We ran DD-r2SCANH with spin-orbit coupling on SrHf(BO3)2 in R-3c and found that its calculated E_gap is 8.8 eV. When monoclinic Ni4 Pd1 Pt1 in #12 is calculated with r2SCAN, the ρ is 12.13 g cm⁻³ and the energy above the convex hull of competing phases is 38 meV per atom. We ran r2SCAN on trigonal Ba3 Dy4 O9 in #143 (remark: 4f moments left out) and found that its net spin moment is 0.0 μ_B/atom. When orthorhombic Ag1 K1 Te1 in #62 is calculated with r2SCAN+rVV10, the ρ is 5.36 g cm⁻³, the energy above the convex hull of competing phases is 12 meV per atom and the cohesive energy (E_coh) is 2.93 eV atom⁻¹. When orthorhombic B4 Ti1 in #71 is calculated with PBE, the ρ is 3.52 g cm⁻³, the energy above the convex hull of competing phases is 403 meV per atom, the cohesive energy (E_coh) is 6.29 eV atom⁻¹ and the DOS(EF) is 0.24 per eV per atom. We ran r2SCAN on TaIrSn in F-43m and found that its cell volume per atom is 20 A^3/atom. When rhombohedral Be1 Co3 Gd2 in #166 is calculated with r2SCAN, the cell volume per atom is 16 A^3/atom. When tetragonal F1 Sb1 Sr1 Zn1 in #129 is calculated with PBE, the formation energy from the elements is -1.8 eV atom⁻¹. When monoclinic Cs2 O4 Sr1 Th1 in #10 is calculated with r2SCAN, the calculated E_gap is 2.8 eV. We ran r2SCAN on Na8Cd3S7 in Cm and found that its formation energy from the elements is -1.1 eV atom⁻¹. When trigonal F6 Gd1 Rb3 in #164 is calculated with r2SCAN+rVV10 (remark: the magnetic order is undecided), the net spin moment is 0.7 μ_B/atom. We ran PBE on CoFe3O6 in R3 and found that its maximum atomic magnetic moment μ_max is 3.36 μ_B, its saturation magnetization is 0.60 T, its spin polarization ratio at the Fermi energy (absolute value) is 7 % and its ferromagnetic stabilization energy relative to the lowest competing magnetic order is -152 meV per magnetic atom. When RbMn4SbTe3 in Cmcm is calculated with r2SCAN+rVV10, the formation energy from the elements is -0.6 eV atom⁻¹. When trigonal rubidium iron molybdate (RbFeMo₂O₈) in #164 is calculated with HSE06, the cell volume per atom is 18 A^3/atom. We ran PBE on Na2CN2 in C2/m and found that its modulus of elasticity in shear is 16.8 GPa and its elastic modulus is 44 GPa. We ran r2SCAN+rVV10 on NbI4Cl in I4 and found that its calculated Eg (direct) is 1.11 eV.